DFT results

At the PBE+D3(BJ) level, KLaSn2O6 in P4/mmm shows a CBM effective mass of 0.19 m_e. At the DFT (PBEsol) level, InSc4N5 in I4/m shows a CBM effective mass of 0.56 m_e.